Calculated properties

wurtzite aluminum nitride (P6_3mc), K at the Al position, charge +1, spin 3/2, about C3v symmetry, nucleus: Al with 4 N at 1.86 to 1.91 Å, 1.91 Å from the atom with the most spin, mean of 3 alike | HSE06 (remark: a state with opposed spins is lower; the ground state is unsure; the isotropic part lacks core polarization) | smallest-magnitude principal value of the ²⁷Al hyperfine tensor -7.08 MHz | intermediate-magnitude principal component of A(²⁷Al) -7.79 MHz | aluminum-27 A-tensor principal value with the largest magnitude -7.89 MHz